First-principles data

compound & case & functional & remark & smallest bond length d(Al–Ni) [Å] & largest bond length d(Al–Ni) [Å] & shortest Al–Al bond length [Å] & largest bond length d(Al–Al) [Å] & interatomic distance of the Al-Cl bond (substrate to adsorbate) [Å] \\
\hline
clean NiAl(110) surface & surface Al atom (bonded to 6 Ni and 4 Al, and to Cl of the adsorbate; level with the adsorbate-free surface's top heavy atom) beside reacted SiHCl3 (split into Cl2HSi (on Ni) and Cl (on Al and Ni)), surface coverage 1.08 nm⁻² & r²SCAN+rVV10 & other products may be lower & 2.42 & 2.60 & 2.82 & 2.97 & 2.31 \\